CSi₅ in #156; LAK (remark: doubtful: it includes the strain energy of another functional's geometry); formation energy per atom: 0.29 eV/atom
MoMnAs in #129; PET-OMat-S (machine-learned potential) (remark: not the ground state); atomic volume: 15.6 Å³ per atom